Compound  Symmetry  Functional  ΔHf [eV atom⁻¹]
CaSc2O4  Pnma, #62  r²SCAN  -3.69
Fe3Sn7  Im-3m, #229  r²SCAN  0.23